Computed values

NbPt2Cu [#47] by HISS+SOC -> V/N 14.7 Å³/atom